DFT results

Cs2AgVS4 (Fddd), Ti substituting for V, 1 in 4
functional: r2SCAN
remark: doubtful: it includes the strain energy of another functional's geometry
ΔE_sub: -0.22 eV

Sc₃VO₇ (#20), Sn replacing vanadium, 1-in-4 replacement
functional: r2SCAN+rVV10
ΔE_sub: 4.80 eV

V₂AlC MAX phase, Br replacing C, 1-in-8 replacement
functional: LDA
remark: doubtful: it includes the strain energy of another functional's geometry
ΔE_sub: 5.40 eV

Ruddlesden–Popper Sr₃Ti₂O₇, Mg replacing Ti, 1-in-8 replacement
functional: PET-OMat-S (machine-learned potential)
ΔE_sub: 5.51 eV

Sc₄Rh₇Ge₆ (#229), Ga replacing Ge, 1-in-12 replacement
functional: PET-OMat-S (machine-learned potential)
ΔE_sub: 0.28 eV

CrMnFeGa (F-43m), W substituting for Mn, 1 in 8
functional: optB86b-vdW
remark: doubtful: it includes the strain energy of another functional's geometry
ΔE_sub: 1.51 eV

Ti5In3 (P63/mcm), Pb substituting for In, 1 in 12
functional: r2SCAN+SOC
remark: doubtful: it includes the strain energy of another functional's geometry
ΔE_sub: -0.15 eV

SrCa₂Ga₂ (#139), Ba replacing Sr, 1-in-5 replacement
functional: PET-MAD-S 1.6 (machine-learned potential)
ΔE_sub: -0.13 eV

CoPt₃ (#139), Zn replacing Co, 1-in-8 replacement
functional: HSE06
remark: doubtful: the run may have ended in a false, metastable or unconverged electronic or spin state
ΔE_sub: -0.18 eV

TiTa₂ (#139), Hf replacing Ta, 1-in-18 replacement
functional: OFR2
remark: doubtful: it includes the strain energy of another functional's geometry
ΔE_sub: 0.17 eV

RhGeTe (#61), P replacing Te, 1-in-8 replacement
functional: PET-OMAD-S (machine-learned potential)
ΔE_sub: 0.60 eV

ZrGe₂O₆ (#15), La replacing Zr, 1-in-4 replacement
functional: PET-OMat-S (machine-learned potential)
ΔE_sub: 2.20 eV

D022 VAl₃, Sc replacing vanadium, 1-in-9 replacement
functional: MS-PBEl
ΔE_sub: 0.41 eV

W₄MoC₅ (#187), Ti replacing W (site 1 of 2), 1-in-16 replacement
functional: MACE-MPA-0 (machine-learned potential)
ΔE_sub: -0.49 eV

Ru2PtAl3 (Cmmm), Ni substituting for Al (14-fold site), 1 in 12
functional: PBEsol
ΔE_sub: 2.19 eV

ScIrCoGa (F-43m), La substituting for Sc, 1 in 8
functional: r2SCAN+rVV10
ΔE_sub: 2.94 eV